Simulation summary

With vdW-DF3-opt1, we obtain for Sr4Zn (I4/m) a density of states within about 0.2 eV of the Fermi level of 1.196 states/eV per atom.
With PBEsol, we obtain for C5 Ta2 W3 (P-6m2, hexagonal) (remark: without LO-TO splitting) a top optical phonon of 734 cm⁻¹.
With HSE06, we obtain for Ba1 Ca1 Mg2 (C2/m, monoclinic) a volume of 37 Å³ per atom.
With AM05, we obtain for Ag4 Sb1 Sn1 (P4/mmm, tetragonal) an energy of formation of 0.0 eV per atom.
With PBEsol, we obtain for Ca1 O2 (Immm, orthorhombic) a volume of 13 Å³ per atom.
Calculations on body-centered cubic W (-0.5% uniaxial strain along [111]) with r2SCAN yield a resistivity times mean free path, ρλ (in the basal plane) of 9.004 10⁻¹⁶ Ω m², a resistivity times mean free path, ρλ (along c) of 8.966 10⁻¹⁶ Ω m², an energy relative to the unstrained cell of 0.296 meV/atom and a uniaxial stress, positive in tension of -1.503 GPa.
Calculations on L12 FePt3 (+3% uniaxial strain along [110]) with r2SCAN (remark: not the ground state; without LO-TO splitting) yield a top optical phonon of 188 cm⁻¹.
Calculations on Au3 S1 Se3 Ta1 (R3m, rhombohedral) with MACE-MPA-0+D3(BJ) (machine-learned potential) (remark: without LO-TO splitting) yield a top optical phonon of 321 cm⁻¹.
Experiment gives unstrained Cu2 Mg1 S4 Si1 (orthorhombic, Pmn21) a band gap of 3.2 eV. With rev-vdW-DF2, we obtain for Cu2 Mg1 S4 Si1 (Pmn2_1, orthorhombic) (-1.2% biaxial strain in the (010) plane) a calculated smallest direct gap of 1.794 eV.
Calculations on Co2 Ni1 Ru1 Si8 (P4/mmm, tetragonal) (+2% biaxial strain in the (001) plane) with PBEsol yield a resistivity at 300 K of 41 μΩ cm.
Experimentally, BeO (bromellite, P63mc) has a highest zone-centre phonon of 1097 cm⁻¹ (Raman). Calculations on zinc-blende BeO with PBEsol (remark: without LO-TO splitting) yield a top optical phonon of 719 cm⁻¹.
Measurements on Ba2 O4 Si1 (Pnma) find a formation enthalpy of -549.03 kcal/mol (298 K). With LAK, we obtain for Ba2 O4 Si1 (I4/mmm, tetragonal) an energy of formation of -2.9 eV per atom.
Calculations on V2 Zn1 Zr3 (P4/mmm, tetragonal) (on the lattice of Zr3Ti2Zn) with r2SCAN (remark: without LO-TO splitting) yield a top optical phonon of 232 cm⁻¹.
Calculations on 3R-MoSSe (R3m) (at 6 GPa) with HSE06+D3(BJ) yield a calculated smallest direct gap of 2.345 eV.
Calculations on Ge3 Mn2 Pd2 Si1 Sr2 (C2, monoclinic) with PET-OMat-S (machine-learned potential) yield an energy of formation of -0.5 eV per atom.
With PBEsol, we obtain for Ge1 O4 Ti1 (Cmmm, orthorhombic) (on the lattice of HfGeO4) a lowest optical phonon at the zone centre (negative if imaginary) of -146.7 cm⁻¹.
Calculations on Nb2 V1 (P-3m1, trigonal) with LAK (remark: doubtful) yield a mean Fermi velocity of 2.986 10⁵ m/s.
With PET-OMat-S (machine-learned potential), we obtain for Y6SnGeC2 (Fm-3m) an energy of formation of -0.7 eV per atom.
With PET-OMAD-S (machine-learned potential), we obtain for Cd3 Cu1 Pt4 (I4/mmm, tetragonal) (remark: without LO-TO splitting) a top optical phonon of 198 cm⁻¹.
Calculations on Au1 Ni2 Sn2 (P3m1, trigonal) (at 12 GPa) with LDA yield a volume of 15 Å³ per atom.
Calculations on Al2 As1 B2 P3 (P3m1, trigonal) with PBEsol yield a mean electron mass of 0.27 electron masses.
With HSE06, we obtain for Au1 Cu2 In1 (P4/mmm, tetragonal) (on the lattice of AuAg2In) a calculated band gap of 0.0 eV.
With HSE06, we obtain for Cu2 Sc1 Ti1 (Pmma, orthorhombic) (remark: doubtful) an energy of formation of -0.1 eV per atom.
With PET-MAD-S 1.6 (machine-learned potential), we obtain for CuZnAs (P63mc) (+0.8% biaxial strain in the (11-20) plane) a lowest optical phonon at the zone centre (negative if imaginary) of 30.18 cm⁻¹.